DFT results

## FeTi2S2Se2 (space group C2/m), (001) surface, 5.2 Å film
DFT-PBEsol results
remark: doubtful
electronic DOS in a window of about ±0.2 eV centered on the Fermi energy: 0.678 states/eV per atom

## AgCu<sub>2</sub>S<sub>2</sub>TaTe<sub>2</sub> (space group P2, #3)
PET-OMat-S (machine-learned potential) results
bulk modulus K: 30 GPa

## CFe<sub>2</sub>Ni (space group Cc, #9)
DFT-r2SCAN results
total magnetic moment per atom: 1.16 μB/atom

## (0001)-oriented GeSiW surface (space group P3<sub>2</sub>12, #153), 8.9 Å thick
DFT-PBEsol results
electron work function: 4.40 eV

## CoCu (space group P-6m2), (11-20) surface, 3.7 Å film
WC results
remark: doubtful: it includes the strain energy of another functional's geometry
surface energy σ: 2.62 J/m2

## Sc4AlInN6 (space group C2/m), (010) surface, 4.7 Å film
DFT-PBE results
remark: doubtful: it includes the strain energy of another functional's geometry
surface energy σ: 2.84 J/m2

## HfZrSeS3O2, sheet
HSEsol results
calculated bandgap energy: 2.24 eV

## GeSiSn<sub>2</sub> (space group P3m1, #156), neutral germanium on the silicon site (next to 1 Ge and 3 Sn), 32-atom supercell, referenced to the pure elements
DFT-PBEsol results
formation energy: -0.17 eV

## (11-20)-oriented Al<sub>2</sub>NP surface (space group P3m1, #156), 3.5 Å thick
PET-MAD-S 1.6+D3(BJ) (machine-learned potential) results
surface energy σ: 0.58 J/m2

## Cu<sub>2</sub>S<sub>2</sub>Se<sub>2</sub>W (space group P2, #3)
DFT (LDA) results
remark: doubtful
electron band mass: 0.85 m0

## NbSb<sub>2</sub> (niobium diantimonide) (space group C2/m, #12)
PET-OMAD-S (machine-learned potential) results
E<sub>f</sub>: -0.33 eV per atom

## Sn3Si (space group P-4m2)
GFN1-xTB (tight binding) results
average volume per atom: 30.6 Å³ per atom